First-principles data

Si2ON2 in Cmc21, orthorhombic, Sn atom occupying a Si lattice site (Sn(Si)) / DFT (r2SCAN) / shortest Sn–N bond length, q = -2 2.07 angstrom / magnitude of the Sn displacement from its lattice site for defect charge -2 0.60 angstrom
Sn on B's site beside Cl on N's site in free-standing monolayer h-BN / hybrid DFT (HSE06) (remark: such sites, shapes and spins missed their lab check) / nearest-neighbor Sn–N distance in charge state 0 2.05 angstrom / Bader (QTAIM) charge of the Sn atom, q = 0 1.13 e / nearest-neighbor Cl–B distance in charge state 0 1.80 angstrom / Bader (QTAIM) charge of the Cl atom, q = 0 -0.74 e / net spin polarization N_↑ − N_↓ in the -1 charge state 0.0 μB / nearest-neighbor Sn–N distance in charge state -1 2.12 angstrom
alpha-Si3N4, Sn atom occupying a Si lattice site (Sn(Si)), Wyckoff position 6c, coordinated by 4 N at an average distance of 1.74 Å / DFT (r2SCAN) / shortest Sn–N bond length, q = -2 2.14 angstrom / magnitude of the Sn displacement from its lattice site for defect charge -2 1.82 angstrom
ordered In0.125Al0.875N in Cm, monoclinic, Sn atom occupying an Al lattice site (Sn(Al)), ordered alloy, Wyckoff position 2a, coordinated by 4 N at an average distance of 1.91 Å / DD-RSH-CAM / shortest Sn–N bond length, q = +1 2.02 angstrom / magnitude of the Sn displacement from its lattice site for defect charge +1 0.01 angstrom / shortest Sn–N bond length, q = -1 2.14 angstrom / magnitude of the Sn displacement from its lattice site for defect charge -1 0.15 angstrom
YAl3N4 in Cm, monoclinic, Sn atom occupying an Al lattice site (Sn(Al)), ordered alloy, Wyckoff position 2a, coordinated by 4 N at an average distance of 1.96 Å / DD-RSH-CAM / shortest Sn–N bond length, q = +1 2.07 angstrom / magnitude of the Sn displacement from its lattice site for defect charge +1 0.05 angstrom / shortest Sn–N bond length, q = -1 2.18 angstrom / magnitude of the Sn displacement from its lattice site for defect charge -1 0.16 angstrom / shortest Sn–N bond length, q = -3 2.28 angstrom / magnitude of the Sn displacement from its lattice site for defect charge -3 0.45 angstrom